First-principles data

* B$_{21}$C$_2$ (space group C2/m): r²SCAN net magnetic moment 0.00 μB/atom
* OsFeNa$_2$O$_6$ (space group P2$_1$/c): r2SCAN+U net magnetic moment 0.40 μB/atom
* SnZnAg$_2$S$_3$ (space group C2/c): r2SCAN+rVV10 net magnetic moment 0.00 μB/atom
* Li$_2$BeF$_4$ (lithium tetrafluoroberyllate) (space group Fd$\bar{3}$m): r²SCAN net magnetic moment 0.00 μB/atom
* GeV$_3$OS$_4$ (space group P$\bar{1}$): r2SCAN+rVV10 (remark: the magnetic order is undecided) net magnetic moment 0.31 μB/atom
* VSr$_3$O$_5$ (space group C2/m): r2SCAN+U net magnetic moment 0.00 μB/atom
* U3N5 (space group Fdd2): r²SCAN net magnetic moment 0.38 μB/atom
* SbAsSe$_4$ (space group Cm): r2SCAN+rVV10 net magnetic moment 0.00 μB/atom